{"formula": "h-TiAl2(0 1 0) slab", "case": "18.1 Å thick film", "xc": "DFT-r2SCAN", "density of states within about 0.2 eV of the Fermi level [states/eV per atom]": 0.428}
{"formula": "tetragonal As2 Ca1 Fe1 Mn1(1 0 0) slab", "sg": "I-4m2", "case": "3.8 Å thick film", "xc": "DFT (LDA)", "density of states within about 0.2 eV of the Fermi level [states/eV per atom]": 0.744, "spin polarisation near the Fermi level [%]": -53.38, "largest spin moment on one atom [μB]": 3.106}
{"formula": "FeNi3B2", "sg": "Fmm2", "case": "(110) surface, 7.3 Å film", "xc": "DFT-PBE", "density of states within about 0.2 eV of the Fermi level [states/eV per atom]": 0.848, "spin polarisation near the Fermi level [%]": -41.34, "largest spin moment on one atom [μB]": 2.644}
{"formula": "L12 PtNi3", "xc": "DFT (LDA)", "density of states within about 0.2 eV of the Fermi level [states/eV per atom]": 1.690, "spin polarisation near the Fermi level [%]": -62.34, "largest spin moment on one atom [μB]": 0.652}
{"formula": "trigonal N1 Ti1 W1(11-20) slab", "sg": "P3m1", "case": "4.5 Å thick film", "xc": "DFT-PBE", "density of states within about 0.2 eV of the Fermi level [states/eV per atom]": 0.670}
{"formula": "rock-salt ScSb", "sg": "Fm-3m", "xc": "RPBE", "density of states within about 0.2 eV of the Fermi level [states/eV per atom]": 0.178, "mean Fermi velocity [10⁵ m/s]": 6.573}
{"formula": "1T-Nb2CS2", "sg": "P-3m1", "case": "sheet, 3 layers", "xc": "DFT (LDA)", "density of states within about 0.2 eV of the Fermi level [states/eV per atom]": 0.259}
{"formula": "NaTl-type LiCd", "xc": "LDA (VWN)", "density of states within about 0.2 eV of the Fermi level [states/eV per atom]": 0.327, "mean Fermi velocity [10⁵ m/s]": 10.32}